First-principles data

Q: What does r²SCAN give for KTa3S6 (P-62m)?
A: The least plasma energy over polarisations is 0.10 eV, the ratio of the second-greatest to the greatest of the three principal plasma energies is 1, the share of sunlight that a flat surface absorbs is 74 %, the transmittance of daylight through a film 200 nm thick is 27 %, the plasmonic quality −ε1/ε2 at 555 nm is 0.00 and the reflectance at 555 nm is 22 %.

Task: estimate the r²SCAN result for InNb2O6 (C2/m).
Answer: least plasma energy over polarisations 1.04 eV, ratio of the second-greatest to the greatest of the three principal plasma energies 0.73, share of sunlight that a flat surface absorbs 74 %, transmittance of daylight through a film 10 nm thick 90 %, plasmonic quality −ε1/ε2 at 633 nm 0.00 and reflectance at 633 nm 13 %